We ran hybrid DFT (HSE06) on tetragonal LaBi (lanthanum monobismuthide) (#123) (at 4.5 gigapascals) and found that its theoretical energy gap is 0.00 eV. Experiment gives LaBi (NaCl type, Fm-3m) at ambient pressure a band gap of 0 eV (a metal, no gap).
We ran r2SCANh on Fe-langasite Sr3Fe3Si2SbO14 (two-up, one-down spin sequence) and found that its theoretical energy gap is 3.48 eV.
We ran hybrid DFT (HSE06) on triclinic Lu3CuO6 (#2) (+3% strain applied along the [010] axis) and found that its theoretical energy gap is 1.90 eV.
We ran hybrid DFT (HSE06) on trigonal PbNi2Cl6 (#162) and found that its theoretical energy gap is 3.34 eV.
We ran DFT (r2SCAN) on tetragonal ordered In0.25Ga0.5Al0.25P (#82) and found that its theoretical energy gap is 1.95 eV.
When LuHfNO2 (Imma) (at 2.5 GPa) is calculated with r2SCAN+rVV10, the theoretical energy gap is 1.16 eV.
When triclinic NaSbV4O12 (#2) ((001) plane strained biaxially by +3%) is calculated with WC, the theoretical energy gap is 1.57 eV.
We ran DD-RSH-CAM on orthorhombic Sb2Se3 (Pnma) (+4.5% shear strain between [001] and [010]) and found that its theoretical energy gap is 1.31 eV. Experimentally, unstrained Sb2Se3 (Pnma) has a band gap of 1.15 eV.
When rhombohedral CoNi3Cu4 (#160) is calculated with DFT (r2SCAN), the theoretical energy gap is 0.00 eV.
When monoclinic AgZnNbO4 (#5) (ordered variant in I-4) is calculated with hybrid DFT (HSE06), the theoretical energy gap is 3.63 eV.
We ran DFT (r2SCAN) on orthorhombic LaFeCuAl5 (#44) (sheared by +2.25% between the [001] and [010] axes) and found that its theoretical energy gap is 0.00 eV.
We ran DFT-PBEsol on HfFeCu4 (F-43m) and found that its theoretical energy gap is 0.00 eV.
When Ca2TiSnO6 (Fm-3m) is calculated with r2SCAN+rVV10, the theoretical energy gap is 3.68 eV.
We ran DFT-PBEsol on hexagonal PtAu15 (#187) and found that its theoretical energy gap is 0.00 eV.
When L12 Pt3Sn (#221) (-2% strain applied along the [111] axis) is calculated with HSE12s, the theoretical energy gap is 0.00 eV.
When monoclinic PtTa2S4Se2 (#12) (+1.2% strain applied along the [010] axis) is calculated with r2SCAN+D3(BJ), the theoretical energy gap is 0.00 eV.